DFT results

When a surface Mg atom (bonded to 5 O, and to F of the adsorbate; 1.1 Å below the adsorbate-free surface's top heavy atom; Mg-O 2.01 to 2.12 Å, Mg-adsorbate F 1.98 Å; one of 2 alike) beside reacted WF6 (split into F5OW (with O from the slab, with no bond to the surface) and F (on Mg)) on hydroxylated MgO(111) substrate with 13.1 × 10¹⁴ bridging OH groups/cm² (coverage 1.09 × 10¹⁴ cm⁻²) is calculated with HSE06 ΔSCF on r2SCAN+rVV10 geometries (remark: its lab check passed, but had no case like this; its calibration, in a metal, may not carry over; other products may be lower), the BE(Mg 2p3/2) relative to E_vac of the surface prior to adsorption (single-line experimental calibration) is 51.63 eV.

When a Mg atom (in C5H5Mg; bonded to 5 C, and to 3 O of the surface) of the adsorbed product of the step O-H* + MgCp2 → O-Mg(C5H5)* + CpH on wurtzite ZnO(10-10) hydroxylated to 3.0 terminal and 3.0 bridging OH plus 3.0 adsorbed H2O per nm² (coverage 0.75 × 10¹⁴ cm⁻²) is calculated with HSE06 ΔSCF on r2SCAN+rVV10 geometries (remark: its lab check passed, but had no case like this; its calibration, in a metal, may not carry over; the product may have lower forms), the BE(Mg 2p3/2) relative to E_vac of the surface prior to adsorption (single-line experimental calibration) is 54.94 eV.

When a Mg atom (in C5H5MgO3; bonded to C, and to 4 O of the surface) of the adsorbed product of the step O-Mg(C5H5)* + O3 → O-Mg(C5H5O3)* (earlier: MgCp2 binds at O-H and loses Cp as CpH) on α-cristobalite SiO2(101) with 4.9 Q³ silanols/nm² (coverage 0.61 × 10¹⁴ cm⁻²) is calculated with r2SCAN ΔSCF on r2SCAN+rVV10 geometries (remark: its lab check passed, but had no case like this; its calibration, in a metal, may not carry over; the product may have lower forms), the BE(Mg 2p3/2) relative to E_vac of the surface prior to adsorption (single-line experimental calibration) is 55.91 eV.